We ran DFT (r2SCAN) on a (110) slab of Sc5Se3 (space group Pnma) and found that its work function is 3.04 eV.

When a (001) slab of Sc2ZnSi2 (space group C2/m) is calculated with DFT (r2SCAN), the work function is 4.72 eV.

When a (310) slab of Dy5P4S (space group I4/m) is calculated with DFT (r2SCAN), the work function is 3.37 eV.

We ran DFT (r2SCAN) on the (100) surface of Hf4Se (space group I-42d) and found that its work function is 3.21 eV.

We ran DFT (r2SCAN) on a (0001) slab of Y5Pt3 (space group P63/mcm) and found that its work function is 2.89 eV.

We ran DFT (PBEsol) on a (231) slab of Ti3Si (space group P42/n) and found that its work function is 4.01 eV.

We ran DFT (r2SCAN) on a (011) slab of Zr3GeC (space group Cmcm) and found that its work function is 3.62 eV.

We ran r2SCAN+rVV10 on a (0001) slab of RbSc3Te4 (space group P63/mmc) and found that its work function is 1.97 eV.

We ran DFT (r2SCAN) on a (01-12) slab of Ti7Ni6 (space group R-3m) and found that its work function is 4.08 eV.

When a (10-16) slab of BiSc3Te2 (space group P63/mmc) is calculated with DFT (r2SCAN), the work function is 3.37 eV.

We ran r2SCAN+rVV10 on the (100) surface of TiTe3 (space group P21/m) and found that its work function is 4.61 eV.

When the (101) surface of CaTa2Al4 (space group I4/mmm) is calculated with DFT (r2SCAN), the work function is 3.24 eV.

We ran r2SCAN+rVV10 on a (331) slab of Ti2NbZn (space group Fm-3m) and found that its work function is 4.11 eV.

When the (010) surface of La3P2S (space group Immm) is calculated with r2SCAN+rVV10, the work function is 2.70 eV.

When a (0001) slab of HfTaFe4 (space group P-3m1) is calculated with r2SCAN+rVV10, the work function is 3.30 eV.

We ran DFT (r2SCAN) on a (100) slab of Ni5Ru2 (space group C2/c) and found that its work function is 4.36 eV.